compound & space group & case & theory & remark & result \\
\hline
Cu$_2$HgPbSe$_4$ & I-42m & - & PET-OMat-S (machine-learned potential) & - & shear modulus (Hill average) 16.41 GPa; Young's modulus (Hill average) 44.35 GPa; elastic constant C11 63.12 GPa; elastic constant C12 42.35 GPa; elastic constant C13 43.70 GPa; elastic constant C33 61.90 GPa \\
Zn7S5Te2 & R3m & - & PBEsol & - & bulk modulus 67 GPa \\
Pt3Au2 & R-3m & +4.5% shear strain between [11-20] and [0001] & MACE-MPA-0 (machine-learned potential) & without LO-TO splitting & highest zone-center phonon 153 cm-1 \\
Cs$_3$TaS$_2$Se$_2$ & Fmm2 & +2% biaxial strain parallel to (001) & PBEsol & - & volume 38.7 Å³/atom \\